Simulation summary

| compound | space group | case | theory | remark | result |
|---|---|---|---|---|---|
| InGaAlSb3 | No. 156 | -1.2% biaxial strain in the (0001) plane | GGA-PBEsol | - | E(ε) − E(0) 3.383 meV per atom; average in-plane stress (σ_xx + σ_yy)/2 (tensile > 0) -1.317 GPa |
| Hf3Zr2S10 | No. 164 | +4.5% shear strain between [1-100] and [11-20] | PBE+D3(BJ) | - | E(ε) − E(0) 7.939 meV per atom; shear stress 2.607 GPa |
| La3Tl | No. 221 | +1.2% biaxial strain in the (001) plane | CHGNet 0.3.0 (machine-learned potential) | - | E(ε) − E(0) 0.080 meV per atom; average in-plane stress (σ_xx + σ_yy)/2 (tensile > 0) 0.032 GPa |
| InPtZn | No. 74 | -2.4% uniaxial strain along [001] | PET-OMat-S (machine-learned potential) | - | E(ε) − E(0) 3.777 meV per atom; uniaxial stress σ (positive in tension) -2.793 GPa |
| GeSiO4 | No. 113 | +2.4% biaxial strain in the (100) plane | GGA-PBEsol | doubtful | E(ε) − E(0) 14.57 meV per atom |
| TiCoAgAl | No. 99 | -2.4% biaxial strain in the (001) plane | MACE-MPA-0 (machine-learned potential) | - | E(ε) − E(0) 8.232 meV per atom; average in-plane stress (σ_xx + σ_yy)/2 (tensile > 0) -3.832 GPa |
| ZrTiCu2 | No. 38 | +0.8% biaxial strain in the (100) plane | EAM (force field) | doubtful: it relaxed to a cell whose proportions differ from the given one's by over 8% | E(ε) − E(0) 1.075 meV per atom; average in-plane stress (σ_xx + σ_yy)/2 (tensile > 0) 1.364 GPa |
| Al2GaBAs4 | No. 111 | +2.4% biaxial strain in the (001) plane | GGA-PBEsol | - | E(ε) − E(0) 9.295 meV per atom; average in-plane stress (σ_xx + σ_yy)/2 (tensile > 0) 2.962 GPa |